HSE06 on r²SCAN geometries predicts that an O atom (bonded to 2 Ga and 1 Zn; 2.78 Å from the defect) at an O vacancy (charge 0; the missing O was bonded to 2 Ga and 1 Zn; nearest metals Ga at 1.5 Å, Ga at 1.6 Å, Zn at 3.3 Å, Ga at 3.3 Å and Ga at 3.5 Å) in amorphous Ga-Zn oxide (Ga:Zn = 2:1) (remark: such values missed their lab check; a learned potential made the glass) has a ¹⁷O quadrupolar coupling constant C_Q of 5.66 MHz.
DFT (r2SCAN) predicts that an O atom (bonded to 2 In and 2 Ga at 2.00 to 2.28 Å) in amorphous InGaZnO_x (In/Ga/Zn molar ratio 3/2/1) (quenched sample no. 8, free of defects) (remark: such values missed their lab check; a learned potential made the glass) has a ¹⁷O quadrupolar coupling constant C_Q of -2.58 MHz and a η (EFG) of 0.36.
DFT (r2SCAN) gives an O atom (bonded to 2 In and 2 Ga at 1.95 to 2.31 Å) in amorphous In-Ga-O with In:Ga = 2:1 (quenched sample no. 5, free of defects) (remark: such values missed their lab check; a learned potential made the glass) a ¹⁷O quadrupolar coupling constant C_Q of 3.11 MHz and a η (EFG) of 0.63.
DFT (r2SCAN) predicts that an O atom (bonded to 3 Ga at 1.80 to 2.18 Å) in amorphous In-Ga-Zn oxide (In:Ga:Zn = 1:4:1) (defect-free, quenched sample 7) (remark: such values missed their lab check; a learned potential made the glass) has a ¹⁷O quadrupolar coupling constant C_Q of 5.36 MHz and a η (EFG) of 0.85.
DFT (r2SCAN) gives an O atom (bonded to 2 Ga and 1 Zn; 3.76 Å from the defect) at interstitial H (charge +1; as a hydroxyl; nearest metals Ga at 2.4 Å, Ga at 2.5 Å, Ga at 2.7 Å, Ga at 3.1 Å and Ga at 3.4 Å) in amorphous Ga-Zn-O with Ga:Zn = 5:1 (remark: such values missed their lab check; a learned potential made the glass; includes a lasting rearrangement of the glass) a ¹⁷O quadrupolar coupling constant C_Q of 5.39 MHz and a η (EFG) of 0.53.
DFT (r2SCAN) gives an O atom (bonded to 2 In and 1 Zn at 1.96 to 2.06 Å) in amorphous In-Zn oxide (In:Zn = 1:2) (defect-free, quenched sample 5) (remark: such values missed their lab check; a learned potential made the glass) a ¹⁷O quadrupolar coupling constant C_Q of 4.26 MHz and a η (EFG) of 0.41.
DFT (r2SCAN) predicts that an O atom (bonded to 3 In and 1 Zn; 3.52 Å from the defect) at interstitial H (charge +1; as a hydroxyl; nearest metals Zn at 2.5 Å, In at 2.6 Å, In at 2.6 Å, In at 3.0 Å and Zn at 3.2 Å) in amorphous In-Zn-O with In:Zn = 5:1 (remark: such values missed their lab check; a learned potential made the glass) has a ¹⁷O quadrupolar coupling constant C_Q of -3.18 MHz and a η (EFG) of 0.79.
DFT (r2SCAN) predicts that an O atom (bonded to 4 Ga at 1.88 to 2.08 Å) in amorphous In-Ga-O with In:Ga = 1:2 (quenched sample no. 3, free of defects) (remark: such values missed their lab check; a learned potential made the glass) has a ¹⁷O quadrupolar coupling constant C_Q of -2.98 MHz and a η (EFG) of 0.79.
HSE06 on r²SCAN geometries gives an O atom (bonded to 2 Ga and 1 Zn at 1.84 to 1.88 Å) in amorphous In-Ga-Zn oxide (In:Ga:Zn = 1:2:1) (defect-free, quenched sample 8) (remark: such values missed their lab check; a learned potential made the glass) a ¹⁷O quadrupolar coupling constant C_Q of 6.13 MHz.
HSE06 on r²SCAN geometries predicts that an O atom (bonded to 3 In and 1 Zn; 3.76 Å from the defect) (the lower in coupling of 2 such) at interstitial H (charge -1; as a hydroxyl; nearest metals Zn at 2.3 Å, Zn at 2.4 Å, Ga at 2.7 Å, Zn at 2.9 Å and Ga at 3.0 Å) in amorphous InGaZnO_x (In/Ga/Zn molar ratio 2/1/3) (remark: such values missed their lab check; a learned potential made the glass; it may ionize in a larger cell; metals trap two of the electrons, and in HSE06 such forms are almost never as stable as charge +1) has a ¹⁷O quadrupolar coupling constant C_Q of 2.47 MHz.
DFT (r2SCAN) predicts that an O atom (bonded to 3 Ga at 1.83 to 1.88 Å) in amorphous In-Ga-O with In:Ga = 1:5 (quenched sample no. 3, free of defects) (remark: such values missed their lab check; a learned potential made the glass) has a ¹⁷O quadrupolar coupling constant C_Q of 5.86 MHz and a η (EFG) of 0.12.
DFT (r2SCAN) gives an O atom (bonded to 4 Zn; 2.60 Å from the defect) at an O vacancy holding two H (charge 0; as two H on metals; the missing O was bonded to 2 In and 2 Zn; nearest metals Zn at 2.1 Å, In at 2.3 Å, In at 2.5 Å, In at 3.0 Å and Zn at 3.3 Å) in amorphous In-Zn-O with In:Zn = 2:1 (remark: such values missed their lab check; a learned potential made the glass; includes a lasting rearrangement of the glass) a ¹⁷O quadrupolar coupling constant C_Q of 2.34 MHz and a η (EFG) of 0.74.